- Ir3Si5 (iridium silicide) (P21/c, no. 14), (10-1) surface plane, terminated by 4 Si, with Ir beneath, from the bulk band edges: r2SCAN electron affinity 4.0 eV
- Al2SnTe (aluminum tin telluride) (I-42d, no. 122), (101) surface plane, terminated by half a layer of Al, with Te beneath, from the bulk band edges: HSE06 electron affinity 3.6 eV
- PbZrO3 (Amm2), (100) surface, ending in half a plane of PbO over ZrO2, from the bulk band edges: r2SCAN electron affinity 2.7 eV
- Si2(CN2)N2 (Aea2, no. 41), (100) surface plane, N-terminated, with Si beneath, from the bulk band edges: r2SCAN electron affinity 2.1 eV
- 2H-silicon carbide (P63mc, no. 186), (10-10) surface plane, SiC-terminated, with SiC beneath, from the bulk band edges: HSE06 electron affinity 3.0 eV [expt.: SiC (4H, P63mc): electron affinity 3.2 eV]
- paraelectric SBT (I4/mmm, no. 139), (001) surface plane, terminated by 2 O, with Ta beneath, from the bulk band edges: r2SCAN electron affinity 4.1 eV [expt.: SrBi2Ta2O9 (Cmc21): electron affinity 3.4 eV (film, XPS)]
- chalcopyrite Ga0.5Al0.5N, (102) surface plane, GaAlN2-terminated, with GaAlN2 beneath, from the bulk band edges: HSE06 electron affinity 2.5 eV
- NiCr2Se4 (C2/m), (40-1) surface, ending in Se over Cr, Se and Ni, from the bulk band edges: HSE06 electron affinity 5.1 eV